Ga<sub>3</sub>Al<sub>5</sub>N<sub>7</sub>P in No. 156, neutral Al on the Ga site (site 1 of 3), 48 atoms per supercell, pure elements as reference / DFT (PBEsol) / formation enthalpy: -1.74 eV
Zr<sub>2</sub>GaN in No. 160, neutral missing Zr atom (site 1 of 2), 28 atoms per supercell, pure elements as reference / r2SCAN+D3(BJ) / formation enthalpy: 3.74 eV
LaPd<sub>6</sub>Cu<sub>6</sub> in No. 12, neutral N interstitial defect, 26 atoms per supercell, pure elements as reference / DFT (PBEsol) / formation enthalpy: 1.26 eV
Pb<sub>3</sub>Sn<sub>2</sub>S<sub>5</sub> in No. 71, neutral missing Pb atom (site 2 of 2), 30 atoms per supercell, pure elements as reference / r2SCAN meta-GGA / formation enthalpy: 1.26 eV
CrAlF<sub>6</sub> in No. 163, neutral missing F atom, 48 atoms per supercell, pure elements as reference / optB88-vdW (remark: doubtful: it includes the strain energy of another functional's geometry) / formation enthalpy: 5.47 eV
ScInN<sub>2</sub> in No. 99, neutral missing In atom (site 1 of 3), 48 atoms per supercell, pure elements as reference / r2SCAN meta-GGA (remark: doubtful: the cells may be in different spin or electronic states, so their differences needn't come from the stated change) / formation enthalpy: 4.84 eV
Zr<sub>8</sub>Ge<sub>2</sub>C<sub>3</sub>N<sub>3</sub> in No. 164, neutral missing Zr atom (next to 6 N), 48 atoms per supercell, pure elements as reference / PET-OMAD-S (machine-learned potential) / formation enthalpy: 4.01 eV
CdMn<sub>2</sub>Br<sub>6</sub>, neutral missing Cd atom in a sheet, 36 atoms per supercell, pure elements as reference / HSE06 hybrid DFT (remark: doubtful: it includes the strain energy of another functional's geometry) / formation enthalpy: 4.81 eV
RuRh<sub>2</sub>Ga<sub>3</sub> in No. 164, neutral missing Rh atom (site 3 of 3), 36 atoms per supercell, pure elements as reference / r2SCAN meta-GGA / formation enthalpy: 1.88 eV
Nb<sub>14</sub>VPt in No. 123, neutral Pt on the Nb site (site 2 of 5), 32 atoms per supercell, pure elements as reference / DFT (PBEsol) / formation enthalpy: -1.43 eV
BaAg<sub>2</sub>GeSSe<sub>3</sub> in No. 1, neutral missing Se atom (site 1 of 3), 32 atoms per supercell, pure elements as reference / r2SCAN meta-GGA / formation enthalpy: 1.90 eV
HfNi6Si4 in P-6m2, neutral Ni vacancy (11-fold site), 33-atom cell, from the pure elements / r2SCAN meta-GGA / formation enthalpy: 1.71 eV
Zr<sub>6</sub>MnS<sub>2</sub> in No. 157, neutral missing S atom, 27 atoms per supercell, pure elements as reference / MACE-MPA-0 (machine-learned potential) / formation enthalpy: 3.65 eV
Ca2Ir5B4 in Fmmm, neutral Ir vacancy (site 1 of 3), 44-atom cell, from the pure elements / rev-vdW-DF2 (remark: doubtful: it includes the strain energy of another functional's geometry) / formation enthalpy: 3.06 eV
V<sub>3</sub>P in No. 82, neutral H interstitial defect, 32 atoms per supercell, pure elements as reference / vdW-DF2 (remark: doubtful: it includes the strain energy of another functional's geometry) / formation enthalpy: 0.15 eV
Hf2Se3 in P-31c, neutral Hf vacancy (site 2 of 3), 40-atom cell, Hf-rich / PET-MAD-S 1.6 (machine-learned potential) / formation enthalpy: 0.43 eV